Calculated properties

formula, space group, functional, remark, magnetic moment [μB/atom], measured
VCuO3, "C2/c, monoclinic", r2SCAN+rVV10, -, 0.00, -
CaV3O6, P21/c, r2SCAN+U, -, 0.50, -
Rh6Zr2B, "Fm-3m, cubic", r2SCAN, -, 0.00, -
Cu3Ni2La3, "Cmcm, orthorhombic", r2SCAN, -, 0.00, -
Hf2Ba3O7, "I4/mmm, tetragonal", r2SCAN, -, 0.00, -
Bi2OSe2, "P4/nmm, tetragonal", vdW-DF3-opt2, -, 0.00, -
Ga5Mn2Hf, "I4/mmm, tetragonal", r2SCAN, the magnetic order is undecided, 0.76, -
VHf2C3, "Immm, orthorhombic", r2SCAN, -, 0.00, -
Sr2LuOsO6, P21/c, HSE06, -, 0.00, -
CrCu6O8, "Fm-3m, cubic", r2SCAN+U+rVV10, -, 0.00, -
AlBa2SbS5, "Pnma, orthorhombic", r2SCAN+rVV10, -, 0.00, -
Lu3AlO6, R-3, PBEsol, -, 0.00, -
rock-salt VC, -, r2SCAN, -, 0.00, -
Nb3P2, P4/m, r2SCAN, -, 0.00, -
Zr3Fe, Cmcm, PBEsol, -, 0.00, -
Ni3La4Ge, "Pmm2, orthorhombic", r2SCAN, -, 0.00, -
Ni4NaH8, "C2/m, monoclinic", r2SCAN, -, 0.00, -
MoTiN2, "P63/mmc, hexagonal", r2SCAN, -, 0.00, -
HfTe5, Cmcm, optB86b-vdW, -, 0.00, -
Co15Mn2Pr2, "R-3m, rhombohedral", r2SCAN, 4f moments left out, 1.67, saturation moment per atom = 1.52 μB (293 K)
W3CuY4Ba8O24, "I4/mmm, tetragonal", r2SCAN+U+rVV10, -, 0.00, -
Th3Nd2, "R-3m, rhombohedral", r2SCAN, 4f moments left out, 0.00, -
BiNi2Sc5, "I4/mcm, tetragonal", r2SCAN, the magnetic order is undecided, 0.14, -
GaPt5Mn2, "Cmmm, orthorhombic", r2SCAN, -, 1.16, -